DFT results

Within v2-sregTM, In₄NAs₃ in #156 (ε_[0001] = +3%, uniaxial) is found to have a DOS near E_F (about ±0.2 eV) of 0.109 states/eV per atom. Within r2SCAN meta-GGA, Ta2Al3 in Cmcm (at 5 GPa) is found to have a DOS near E_F (about ±0.2 eV) of 0.544 states/eV per atom. WSnS₂Se₂ in #164 was studied in HSE06 hybrid DFT, where its DOS near E_F (about ±0.2 eV) equals 0.166 states/eV per atom. NbCo8 in I4/mmm was studied in r2SCAN meta-GGA (remark: doubtful), where its DOS near E_F (about ±0.2 eV) equals 0.882 states/eV per atom. Within DFT (PBEsol), La₂Li₃AlPb₄ in #115 is found to have a DOS near E_F (about ±0.2 eV) of 0.140 states/eV per atom. Within WC, CoReAs₂ in #194 is found to have a DOS near E_F (about ±0.2 eV) of 0.658 states/eV per atom. TaNbW₆ in #123 was studied in r2SCAN-L (remark: doubtful: the k-mesh, or the interpolation on it, may be too coarse), where its DOS near E_F (about ±0.2 eV) equals 0.388 states/eV per atom. Within DFT (PBEsol), Pt₂Cu₇ in #162 is found to have a DOS near E_F (about ±0.2 eV) of 0.427 states/eV per atom, a G_VRH of 63.79 GPa, a modulus of elasticity (Hill average) of 172.4 GPa, an elastic stiffness constant C11 of 302.8 GPa, an elastic stiffness constant C12 of 156.7 GPa and an elastic stiffness constant C13 of 128.6 GPa. Within r2SCAN meta-GGA, Zr₅Se₄ in #87 (uniaxial ε_[110] = +2%, ε_⊥ = 0) is found to have a DOS near E_F (about ±0.2 eV) of 0.639 states/eV per atom, an E(ε) − E(0) of 3.255 meV/atom and a uniaxial normal stress (compression negative) of 2.269 GPa. BaPd₂Al₅ in #71 was studied in r2SCAN meta-GGA, where its DOS near E_F (about ±0.2 eV) equals 0.310 states/eV per atom. Zr₄Cr₂IrRh in #123 (keeping the Nb₄Cr₂IrRh lattice) was studied in DFT-LDA, where its DOS near E_F (about ±0.2 eV) equals 0.861 states/eV per atom and its highest spin moment of any atom equals 0.000 μB. Y₂PdAg in #225 (keeping the Sc₂PdAg lattice) was studied in AM05, where its DOS near E_F (about ±0.2 eV) equals 0.748 states/eV per atom and its Fermi velocity averaged over the Fermi surface equals 4.826 10⁵ m/s. Within HSE06 hybrid DFT, MgSc4Ir2 in R-3m is found to have a DOS near E_F (about ±0.2 eV) of 0.503 states/eV per atom, a G_VRH of 29.95 GPa, a modulus of elasticity (Hill average) of 82.21 GPa, an elastic stiffness constant C11 of 146.3 GPa, an elastic stiffness constant C12 of 84.89 GPa and an elastic stiffness constant C13 of 82.95 GPa. Within HSE06 hybrid DFT, Hf₄TiC₅ in #166 is found to have a DOS near E_F (about ±0.2 eV) of 0.099 states/eV per atom. Within vdW-DF-cx, CaMgGa₄ in #191 is found to have a DOS near E_F (about ±0.2 eV) of 0.396 states/eV per atom. HgGaTe₂ in #140 was studied in vdW-DF-cx, where its DOS near E_F (about ±0.2 eV) equals 0.412 states/eV per atom.